Computed values

At the GFN1-xTB (tight binding) level, Ga5NP4 [#44] (remark: without LO-TO splitting) shows a highest Γ-point phonon frequency of 400 cm⁻¹. According to MACE-MPA-0 (machine-learned potential), NbNi [P4/mmm] (remark: without LO-TO splitting) has a highest Γ-point phonon frequency of 183 cm⁻¹. At the SevenNet-0 (machine-learned potential) level, BaMgAsO4F [C2/c] (remark: without LO-TO splitting) shows a highest Γ-point phonon frequency of 784 cm⁻¹. At the r²SCAN level, γ-Ba4Ta2O9 [#176] (remark: without LO-TO splitting) shows a highest Γ-point phonon frequency of 804 cm⁻¹.